Simulation summary

formula; symmetry; case; functional; remark; result
non-crystalline Nb2O5; -; one Kr atom, at one cell's lowest site, centred 2.88 Å from the nearest atom of the undisturbed glass, closest contact Kr to O 2.97 Å; PBE0-D3(BJ) on r2SCAN+rVV10 geometries; "not checked against measurements; a learned potential made the glass"; gas insertion energy E_ins (w.r.t. the free gas, negative for binding) -0.07 eV
NbB2; P6/mmm; Pd on B's site; RPBE on r2SCAN geometries; not checked against measurements; dissolution energy of Pd with elemental bulk Pd and B as reference states 2.32 eV
Nb4N3; I4/mmm; V_N–O complex, the lowest of the inequivalent N sites, O next to 6 Nb, including the vacancy's formation, O taken from H2O with release of H2, removed N referred to the pure element; r2SCAN+rVV10 on rescaled r2SCAN geometries; not checked against measurements; "solution energy E_sol excluding zero-point energy 1.20 eV; ΔE_sol (with r2SCAN ZPE correction) 0.97 eV"
TiAlN2; I41/amd; I trapped at a vacancy of N, I next to 3 Al and 3 Ti and 10 N, including the vacancy's formation, I taken from I2 gas, removed N referred to the pure element; r2SCAN+rVV10 on rescaled r2SCAN geometries; "not checked against measurements; the small cell strains the trapped impurity, raising its energy"; "solution energy E_sol excluding zero-point energy 12.80 eV; ΔE_sol (with r2SCAN ZPE correction) 12.84 eV"
gold dialuminide; Fm-3m; Ir-on-Al substitution, rich limits set by the pure elements or spontaneous vacancies, ignoring other compounds; PBEsol on r2SCAN geometries; not checked against measurements; "Ir impurity formation energy in the Au-rich limit, referenced to bulk Ir 1.03 eV; Ir impurity formation energy in the Al-rich limit, referenced to bulk Ir 1.70 eV"
vanadium aluminium carbide; P63/mmc; Y-on-vanadium substitution; optB86b-vdW on r2SCAN geometries; not checked against measurements; dissolution energy of Y with elemental bulk Y and V as reference states 2.18 eV
dititanium nitride; P42/mnm; V_N–S complex, S next to 6 Ti, including the vacancy's formation, S taken from H2S with release of H2, removed N referred to the pure element; PBEsol on rescaled r2SCAN geometries; not checked against measurements; "solution energy E_sol excluding zero-point energy 2.63 eV; ΔE_sol (with r2SCAN ZPE correction) 2.58 eV"
Ta5N6; P63/mcm; Ga interstitial defect; RPBE on r2SCAN geometries; not checked against measurements; Ga defect formation energy (reference: elemental bulk Ga) 3.45 eV
ruthenium monoaluminide; Pm-3m; Zr-on-Ru substitution; DFT-r2SCAN; not checked against measurements; dissolution energy of Zr with elemental bulk Zr and Ru as reference states 0.38 eV
dipalladium silicide; P-62m; Ni-on-Pd substitution, the lowest of the inequivalent sites; PBEsol on r2SCAN geometries; not checked against measurements; dissolution energy of Ni with elemental bulk Ni and Pd as reference states 0.31 eV
TaSi2; P6222; Bi on Si's site; optB86b-vdW on r2SCAN geometries; not checked against measurements; dissolution energy of Bi with elemental bulk Bi and Si as reference states 3.28 eV
added Ti atom in a-Al2O3; -; charge +4, Fermi level at mid-gap, mean over cells' lowest sites; HSE06 on r2SCAN geometries; "not checked against measurements; a learned potential made the glass"; solution energy with a gas-phase Ti atom as reference -5.73 eV
TaN; P-62m; interstitial Ag; RPBE on r2SCAN geometries; "not checked against measurements; may not be converged with the cell's size; it pushes an atom of N off its site"; Ag defect formation energy (reference: elemental bulk Ag) 9.78 eV
iridium(IV) oxide; P42/mnm; V_O–S complex, S next to 3 Ir and 1 O, including the vacancy's formation, S taken from H2S with release of H2, removed O referred to the pure element; RPBE on rescaled r2SCAN geometries; not checked against measurements; "solution energy E_sol excluding zero-point energy 2.41 eV; ΔE_sol (with r2SCAN ZPE correction) 2.37 eV"
extra yttrium atom in CH2-bridged organosilicate glass (SiCOH) with a CH2 bridge fraction of 0.25; -; charge +2, Fermi level at mid-gap, mean over cells' lowest sites; DD-PBE0 on r2SCAN geometries; "not checked against measurements; the glass is a bond-switching model"; solution energy with a gas-phase Y atom as reference -3.41 eV
an extra In atom in amorphous HfO2; -; charge +1, Fermi level at mid-gap, mean over cells' lowest sites; DD-PBE0 on r2SCAN geometries; "not checked against measurements; a learned potential made the glass"; solution energy with a gas-phase In atom as reference -1.08 eV
zirconium(IV) carbide; Fm-3m; V_Zr–O complex, O next to 5 Zr, host C displaced off the lattice sites, including the vacancy's formation, O taken from H2O with release of H2, removed Zr referred to the pure element; PBEsol on rescaled r2SCAN geometries; not checked against measurements; "solution energy E_sol excluding zero-point energy 4.99 eV; ΔE_sol (with r2SCAN ZPE correction) 4.76 eV"
titanium disilicide; Fddd; Sb-on-Ti substitution, rich limits set by the pure elements or spontaneous vacancies, ignoring other compounds; DFT-r2SCAN; not checked against measurements; "Sb impurity formation energy in the Ti-rich limit, referenced to bulk Sb 5.62 eV; Sb impurity formation energy in the Si-rich limit, referenced to bulk Sb 4.03 eV"
iridium monosilicide; Pnma; Mo-on-Si substitution, rich limits set by the pure elements or spontaneous vacancies, ignoring other compounds; PBEsol on r2SCAN geometries; not checked against measurements; "Mo impurity formation energy in the Ir-rich limit, referenced to bulk Mo 1.31 eV; Mo impurity formation energy in the Si-rich limit, referenced to bulk Mo 2.77 eV"
added Sn atom in a-W2N; -; relaxed from the largest voids, mean over sites; RPBE on r2SCAN geometries; "not checked against measurements; a learned potential made the glass; an estimate, as the glass settled further at some sites; the glass settled further at some sites"; formation energy in the Sn-rich limit (bulk Sn reference) 1.24 eV
RuSi; Pm-3m; interstitial Sn; RPBE on r2SCAN geometries; "not checked against measurements; it pushes an atom of Si off its site"; Sn defect formation energy (reference: elemental bulk Sn) 7.82 eV
rhodium aluminide; Pm-3m; Ni-on-Al substitution, rich limits set by the pure elements or spontaneous vacancies, ignoring other compounds; RPBE on r2SCAN geometries; not checked against measurements; "Ni impurity formation energy in the Rh-rich limit, referenced to bulk Ni -0.31 eV; Ni impurity formation energy in the Al-rich limit, referenced to bulk Ni 1.28 eV"
zirconium disilicide; Cmcm; K-on-Si substitution, the lowest of the inequivalent sites; PBEsol on r2SCAN geometries; not checked against measurements; dissolution energy of K with elemental bulk K and Si as reference states 4.36 eV
WC; P-6m2; In on C's site, rich limits set by the pure elements or spontaneous vacancies, ignoring other compounds; optB86b-vdW on r2SCAN geometries; not checked against measurements; "In impurity formation energy in the W-rich limit, referenced to bulk In 10.22 eV; In impurity formation energy in the C-rich limit, referenced to bulk In 10.71 eV"
added Rh atom in a-Ga2O3; -; charge 0, mean over cells' lowest sites; DD-PBE0 on r2SCAN geometries; "not checked against measurements; a learned potential made the glass; charge or spin leaves the guest in some cells; an electronic state is unsure; this method may prefer other sites"; solution energy with a gas-phase Rh atom as reference -2.44 eV
PtAl2; Fm-3m; Na on Al's site; PBEsol on r2SCAN geometries; not checked against measurements; dissolution energy of Na with elemental bulk Na and Al as reference states 2.01 eV
titanium(IV) carbide; Fm-3m; In-on-Ti substitution; PBEsol on r2SCAN geometries; not checked against measurements; dissolution energy of In with elemental bulk In and Ti as reference states 7.09 eV